formula	space group	system	functional	mean IS (vs. metallic Ir) [mm/s]
MgFeIr6	P4/mmm, tetragonal	193Ir Mössbauer spectrum	r2SCAN	0.41
BaLa8Ir4	C2/m	193Ir Mössbauer spectrum	r2SCAN	3.70